DFT results

[r2SCAN+U+rVV10] WMnYRbO6 (No. 4): formation enthalpy = -2.68 eV atom⁻¹
[r²SCAN] Y4Si3 (No. 220), N interstitial: binding energy of a single interstitial N atom = 1.01 eV, relaxation volume of one N interstitial = 5.7 Å³, M_tot(host cell + one N atom) − M_tot(host cell) = 0.00 μB
[RPBE] ZnGa2SiAs4 (I-42m), (102) surface (remark: on (102), next to As and Ga): activation barrier Ea for dissociating gaseous H2 on the surface, calculated with the RPBE functional = 0.803 eV, H2 dissociation TS energy (RPBE) = 0.80 eV, DFT-RPBE energy of side-by-side H2 dissociation products = -0.04 eV
[r2SCAN+U] Fe6BeZnCa8Si16O48 (No. 5): formation enthalpy = -2.95 eV atom⁻¹
[G0W0@r2SCAN] SrAgP (P63/mmc), start: r²SCAN, carriers: electrons: minimum eigenvalue of the G0W0 electron effective mass tensor = 0.08 mₑ, largest principal electron effective mass (G₀W₀) = 0.31 mₑ, assured G0W0 electron DOS effective mass = 0.11 mₑ, G0W0 Fermi surface complexity factor for electrons = 1.1, assured electron complexity factor (G0W0) = 0.9
[r2SCAN+rVV10] ScSb3Te6 (No. 11), neutral vacancy on the Sb sublattice, Sb-rich limit: defect formation energy = 0.07 eV
[derived from HSE06, and from the study of self-trapping (r2SCAN, with the carrier's self-interaction removed), with any spin-orbit correction] CaZnSiO4·H2O (Cc): calculated energy gap, corrected for any spin-orbit coupling, minus the depth of the self-trapped hole (STH) state measured from the VBM = 3.50 eV
[r2SCAN+rVV10] Ag2SnTe3 (Imm2): minimum site-exchange energy of two unlike atoms = 1.06 eV